Simulation summary

* ZnSnSb$_2$ (I$\bar{4}$2d, #122), Al$_{Sn}$ center, 25% Al substitution: PBE+D3(BJ) calculated highest occupied to lowest unoccupied eigenvalue gap 0.000 eV
* In$_2$AlSb$_3$ (P3m1, #156), Va$_{Sb}^{0}$ center (next to 4 In), periodic cell with 24 atoms: PBE+D3 calculated highest occupied to lowest unoccupied eigenvalue gap 0.000 eV